Ba2NiF6 (space group I4/mmm) by r2SCAN => energy of formation -3.6 eV/atom
tetragonal InMg$_{5}$ (space group P4/mmm) by r2SCAN => energy of formation -0.1 eV/atom
monoclinic MnOF$_{2}$·2H$_{2}$O (space group C2/m) by r2SCAN+rVV10 => energy of formation -1.6 eV/atom
tetragonal NiTa$_{2}$C$_{2}$ (space group I4/mmm) by r2SCAN => energy of formation -0.6 eV/atom
hexagonal AuCuO$_{2}$ (space group P6$_{3}$/mmc) by r2SCAN => energy of formation -0.5 eV/atom
BaHgTe2 (space group Pnma) by r2SCAN+rVV10 => energy of formation -1.1 eV/atom
orthorhombic AlBe$_{2}$CN (space group Pnma) by r2SCAN => energy of formation -0.7 eV/atom
hexagonal WCoN$_{2}$ (space group P6$_{3}$/mmc) by r2SCAN => energy of formation -0.4 eV/atom
monoclinic NbNaCl$_{6}$ (space group P2$_{1}$) by r2SCAN+rVV10 => energy of formation -1.7 eV/atom
hexagonal AlMnCrC (space group P6$_{3}$mc) by PBEsol => energy of formation -0.2 eV/atom
KRhIrSb2 (space group P4/nmm, #129) by r2SCAN => energy of formation -0.5 eV/atom
SrCuTeO4 (space group Cc) by r2SCAN+rVV10 => energy of formation -1.7 eV/atom